Computed values

With ωB97M-V//ωB97X-D3(BJ), we obtain for gaseous SiCpF2 (name: (cyclopentadienyl)difluorosilicon) a Si 3p character of the excess-electron orbital in the relaxed anion of 30 %, a C 2p character of the excess-electron orbital in the relaxed anion of 30 %, a Si 3s character of the excess-electron orbital in the relaxed anion of 26 %, a F 2p character of the excess-electron orbital in the relaxed anion of 9 % and a r_rms (added-electron orbital, anion at its optimized geometry) of 2.0 Å.